ordered GaTe₀.₅Se₀.₅ in P6̄m2 / MACE-MPA-0+D3(BJ) (machine-learned potential) / shear modulus (VRH average): 19.01 GPa / aggregate Young's modulus Y (VRH): 47.23 GPa / elastic tensor component C11: 72.26 GPa / elastic tensor component C12: 23.07 GPa / elastic tensor component C13: 12.99 GPa / elastic tensor component C33: 43.63 GPa